## the reaction NH3* → NH2* + H* on Mo(110) precovered with 7.1 F per nm², 1.12 nm² cell
harmonic transition-state theory on optB88-vdW//rev-vdW-DF2 results
remark: the same calculation in rev-vdW-DF2 missed its lab check on clean surfaces' barriers; the barrier may be too high, as the path starts above the reactants' lowest state; the layer rearranges into a higher form than its reference, and a lower one may exist; any barrier to entering the layer is left out
log10 of the reaction probability per collision from the gas (300 °C, if the layer doesn't block it): -2.4

## reaction Ru(C6H6)(chd)* → Ru(cyclo[CH2CHCHCHCHCH])(C6H6)* + H* on Ru(0001) precovered with 7.5 NH per nm², 1.59 nm² cell, chd: 1,3-cyclohexadiene
harmonic transition-state theory on rev-vdW-DF2 results
remark: this method missed its lab check on clean surfaces' barriers; any barrier to entering the layer is left out; may be too fast, as any rise to the separated fragments isn't counted
log10 of the reaction probability per collision from the gas (300 °C, if the layer doesn't block it): -4.5

## the reaction CH3CH2OH* → CH2CH2OH* + H* on Rh(111) precovered with 6.0 Cl per nm², 1.01 nm² cell
harmonic transition-state theory on RPBE//rev-vdW-DF2 results
remark: any barrier to entering the layer is left out
log10 of the reaction probability per collision from the gas (300 °C, if the layer doesn't block it): -15.8